Simulation summary

Q: What does BLYP give for Ti₂MoZrSi₄ [#47]?
A: The DOS within ~0.2 eV of E_F is 0.552 states/eV per atom.

Task: estimate the revPBE result for BiCuLi₂ [#225] (P = 8 GPa).
Answer: DOS within ~0.2 eV of E_F 0.301 states/eV per atom and mean magnitude of the group velocity on the Fermi surface 7.916 10⁵ m/s

Task: estimate the r²SCAN result for TiFe [Pm-3m] (remark: doubtful).
Answer: DOS within ~0.2 eV of E_F 0.202 states/eV per atom

Q: What does PBE give for CaS3 [Pmm2] (remark: doubtful)?
A: The DOS within ~0.2 eV of E_F is 0.158 states/eV per atom.

Task: estimate the PBE result for Cu.
Answer: DOS within ~0.2 eV of E_F 0.291 states/eV per atom and mean magnitude of the group velocity on the Fermi surface 11.02 10⁵ m/s

Task: estimate the PBE result for YMo4N5 [P4/mmm] (+1.5% uniaxial strain along [001]).
Answer: DOS within ~0.2 eV of E_F 0.736 states/eV per atom

Q: What does PBE give for SnAl [#187] (-4.5% uniaxial strain parallel to [0001])?
A: The DOS within ~0.2 eV of E_F is 0.387 states/eV per atom and the uniaxial stress (+ tensile, − compressive) is -5.387 GPa.

Task: estimate the RPBE+D3 result for SnZnN₂ [#187].
Answer: DOS within ~0.2 eV of E_F 0.262 states/eV per atom and mean magnitude of the group velocity on the Fermi surface 2.908 10⁵ m/s